Crystal & Space group & Case & Method & Remark & Formation energy E_f [eV] \\
\hline
triclinic TeI4 & P-1 & neutral iodine vacancy defect (site 3 of 4), 30-atom supercell, I-rich conditions & HSE06+D3(BJ) & doubtful: it includes the strain energy of another functional's geometry & 1.8 \\
monoclinic Sr3MgCu3 & P2_1/m & neutral strontium vacancy defect (6-fold site), 28 atoms per supercell, pure elements as reference & DFT-PBEsol & - & 1.8 \\
rhombohedral La2ZnPtO6 & R-3 & neutral lanthanum vacancy defect, 30 atoms per supercell, pure elements as reference & r²SCAN+rVV10 & - & 12.0 \\
tetragonal Mn2NiGe & P4/mmm & neutral interstitial hydrogen atom, 32 atoms per supercell, pure elements as reference & r²SCAN+rVV10 & - & -0.1 \\